Simulation summary

* CrCa2O2Cl2 (space group I4/mmm): PBEsol (remark: not the ground state) net magnetic moment μ 0.57 μB/atom
* NiTiSi2 (space group P4/mmm), +2.4% axial strain in the [001] direction: PET-MAD-S 1.6 (machine-learned potential) elastic strain energy 4.877 meV/atom, longitudinal stress in uniaxial tension (+) or compression (−) 5.367 GPa
* Ge3Si (space group P-4m2), -1% axial strain in the [001] direction: GFN1-xTB (tight binding) atomic volume 23.6 Å³ per atom
* ZnAu2SiS4 (space group I-42m): r2SCAN electron effective mass m* 0.15 m_e
* lanthanum manganite (space group R-3c): WC maximum spin magnetic moment on a single atom 3.555 μB [experiment: LaMnO3 (orthorhombic, Pnma): ordered moment = 3.7 μB (for Mn, 4.2 K)]
* Ti2SiGeO8 (space group Immm), (001) biaxial strain, ε = +0.5%: PET-MAD-S 1.6 (machine-learned potential) atomic volume 9.6 Å³ per atom
* PtCu5 (space group C2/m): PBEsol N(E) within ~0.2 eV of E_F 0.328 states/eV per atom
* AlAg2Mg (space group Fm-3m): PBEsol+D3(BJ) calculated electronic band gap 0.00 eV